Compound & Space group & Functional & Result \\
\hline
hexagonal Fe₇Y₃B₂ & P6₃/mmc & r2SCAN & mean Bader charge (Y) 1.48 e; mean Bader charge (Fe) -0.37 e; mean Bader charge (B) -0.91 e \\
Fe2VSe3 & P21/m & r²SCAN+rVV10 & mean Bader charge (Fe) 0.61 e; mean Bader charge (V) 1.22 e; mean Bader charge (Se) -0.81 e \\
hexagonal Ag₃Rh₂Mg₃ & P6̄2m & r2SCAN & mean Bader charge (Mg) 1.57 e; mean Bader charge (Rh) -1.63 e; mean Bader charge (Ag) -0.48 e \\
Cr5Rh6Cu & Immm & r2SCAN & mean Bader charge (Cr) 0.84 e; mean Bader charge (Rh) -0.71 e; mean Bader charge (Cu) 0.05 e \\
Cs4La3BiS8 & R-3m & r²SCAN+rVV10 & mean Bader charge (Cs) 0.79 e; mean Bader charge (La) 1.92 e; mean Bader charge (Bi) 1.38 e; mean Bader charge (S) -1.29 e \\
SbS6IF6 & P2/c & r²SCAN+rVV10 & mean Bader charge (Sb) 3.40 e; mean Bader charge (S) 0.11 e; mean Bader charge (I) 0.29 e; mean Bader charge (F) -0.73 e \\
LaPaN2Te & I4mm & r2SCAN & mean Bader charge (La) 1.85 e; mean Bader charge (Pa) 2.45 e; mean Bader charge (N) -1.56 e; mean Bader charge (Te) -1.18 e \\
trigonal BiSrTeO₆ & P3̄1c & r2SCAN & mean Bader charge (Sr) 1.71 e; mean Bader charge (Bi) 2.22 e; mean Bader charge (Te) 3.39 e; mean Bader charge (O) -1.22 e \\
monoclinic ordered Sc₃SiTe₁.₅Se₀.₅ & C2/m & r2SCAN & mean Bader charge (Sc) 1.59 e; mean Bader charge (Si) -2.02 e; mean Bader charge (Te) -1.32 e; mean Bader charge (Se) -1.50 e \\
rhombohedral InZrHfC & R3m & r2SCAN & mean Bader charge (Hf) 1.65 e; mean Bader charge (Zr) 1.50 e; mean Bader charge (In) -0.89 e; mean Bader charge (C) -2.26 e \\
orthorhombic Al₂S₃ & Fddd & r2SCAN & mean Bader charge (Al) 2.37 e; mean Bader charge (S) -1.58 e \\
Sc6Ga2CO & P4/mmm & r2SCAN & mean Bader charge (Sc) 1.45 e; mean Bader charge (Ga) -2.34 e; mean Bader charge (C) -2.41 e; mean Bader charge (O) -1.60 e \\
monoclinic Pu₂CrNa₃Te₆ & C2/m & r²SCAN+rVV10 & mean Bader charge (Na) 0.85 e; mean Bader charge (Cr) 1.09 e; mean Bader charge (Pu) 1.59 e; mean Bader charge (Te) -1.13 e \\
Sr2MgMoN4 & Pmmn & r2SCAN & mean Bader charge (Sr) 1.50 e; mean Bader charge (Mg) 1.69 e; mean Bader charge (Mo) 2.13 e; mean Bader charge (N) -1.71 e \\
tetragonal CrH₂ & I4/mmm & r2SCAN & mean Bader charge (Cr) 1.11 e; mean Bader charge (H) -0.56 e \\
triclinic C₈H₂₀Cl₅Hg₂N & P1̄ & r²SCAN+rVV10 & mean Bader charge (N) -1.00 e; mean Bader charge (H) 0.05 e; mean Bader charge (Hg) 0.90 e; mean Bader charge (C) 0.11 e; mean Bader charge (Cl) -0.53 e \\